DFT results

Rb2NaAlAs2 in Ibam / r²SCAN+rVV10 / mean atoms-in-molecules (AIM) charge on Rb 0.72 e / mean atoms-in-molecules (AIM) charge on Na 0.79 e / mean atoms-in-molecules (AIM) charge on Al 1.93 e / mean atoms-in-molecules (AIM) charge on As -2.09 e
BaIrZn2Sn in P4/mmm / r²SCAN / mean atoms-in-molecules (AIM) charge on Ba 1.16 e / mean atoms-in-molecules (AIM) charge on Ir -1.33 e / mean atoms-in-molecules (AIM) charge on Zn 0.12 e / mean atoms-in-molecules (AIM) charge on Sn -0.07 e
La2HfPt4Si3 in P-4m2 / r²SCAN / mean atoms-in-molecules (AIM) charge on La 1.60 e / mean atoms-in-molecules (AIM) charge on Hf 1.59 e / mean atoms-in-molecules (AIM) charge on Pt -1.57 e / mean atoms-in-molecules (AIM) charge on Si 0.49 e
Ba2YO3F in P4/nmm / r²SCAN / mean atoms-in-molecules (AIM) charge on Ba 1.55 e / mean atoms-in-molecules (AIM) charge on Y 2.16 e / mean atoms-in-molecules (AIM) charge on O -1.46 e / mean atoms-in-molecules (AIM) charge on F -0.88 e
Rh6Al5Si in Immm / r²SCAN / mean atoms-in-molecules (AIM) charge on Rh -1.86 e / mean atoms-in-molecules (AIM) charge on Al 2.09 e / mean atoms-in-molecules (AIM) charge on Si 0.69 e
FeZrTe2 in Pmna / r²SCAN+rVV10 / mean atoms-in-molecules (AIM) charge on Fe 0.12 e / mean atoms-in-molecules (AIM) charge on Zr 1.44 e / mean atoms-in-molecules (AIM) charge on Te -0.78 e
Li4MgGa in P6/mmm / r²SCAN / mean atoms-in-molecules (AIM) charge on Li 0.83 e / mean atoms-in-molecules (AIM) charge on Mg -0.07 e / mean atoms-in-molecules (AIM) charge on Ga -3.25 e
CsDyCdTe3 in Cmcm / r²SCAN+rVV10 / mean atoms-in-molecules (AIM) charge on Cs 0.78 e / mean atoms-in-molecules (AIM) charge on Dy 1.80 e / mean atoms-in-molecules (AIM) charge on Cd 0.48 e / mean atoms-in-molecules (AIM) charge on Te -1.02 e
CaZr(AsO4)2 in I-4m2 / r²SCAN / mean atoms-in-molecules (AIM) charge on Ca 1.63 e / mean atoms-in-molecules (AIM) charge on Zr 2.78 e / mean atoms-in-molecules (AIM) charge on As 2.84 e / mean atoms-in-molecules (AIM) charge on O -1.26 e
CaRh3 in C2/m / r²SCAN / mean atoms-in-molecules (AIM) charge on Ca 1.37 e / mean atoms-in-molecules (AIM) charge on Rh -0.46 e
Ti4O7 in P1 / r²SCAN+U / mean atoms-in-molecules (AIM) charge on Ti 2.23 e / mean atoms-in-molecules (AIM) charge on O -1.27 e
ordered Ba3GaI1.5Br0.5 in C2/m / r²SCAN+rVV10 / mean atoms-in-molecules (AIM) charge on Ba 1.23 e / mean atoms-in-molecules (AIM) charge on Ga -1.89 e / mean atoms-in-molecules (AIM) charge on I -0.89 e / mean atoms-in-molecules (AIM) charge on Br -0.91 e